DFT results

Q: What does PBE0 give for SnGeS3Se [Ima2, orthorhombic]?
A: The calculated direct gap Eg,dir is 1.744 eV.

Task: estimate the PBEsol result for FePb2TaO6 [C2/m, monoclinic].
Answer: a 9.744 Å, lattice constant b 5.638 Å, lattice parameter c 5.684 Å, volumetric mass density 9.781 g/cm³ and ⟨dNN⟩ 2.110 Å

Q: What does PBE give for InGa3O6 [Cm]?
A: The shortest center-to-vertex distance in the Ga coordination polyhedron is 1.843 Å and the longest Ga–X distance (X = first-shell neighbor) is 2.145 Å.

Q: What does revPBE give for Mn6Ni2CN [P4/mmm, tetragonal] (remark: doubtful: it includes the strain energy of another functional's geometry)?
A: The formation energy from the elements is -0.12 eV per atom.

Task: estimate the HSE06@PBE result for Y2InN3 [P-3m1, trigonal] (-1% uniaxial strain along [0001]).
Answer: calculated direct gap Eg,dir 1.966 eV

Task: estimate the PBE result for HfSiO4 [P2].
Answer: volumetric mass density 4.046 g/cm³, ⟨dNN⟩ 1.717 Å, a 6.107 Å, lattice constant b 5.612 Å, lattice parameter c 9.721 Å and angle between the a and c axes of the conventional cell 90.50 °
When HfSiO4 (hafnon, zircon type, I41/amd) is measured, the density is 7 g/cm³.

Q: What does SevenNet-l3i5 (machine-learned potential) give for Ba2ZrTiO6 [Fm-3m]?
A: The atomic volume is 14.2 Å³ per atom.

Q: What does WC give for HgZnSeTe [P3m1, trigonal] (on the lattice of CdZnSeTe)?
A: The lowest ω_opt(Γ) (< 0 if imaginary) is 23.82 1/cm.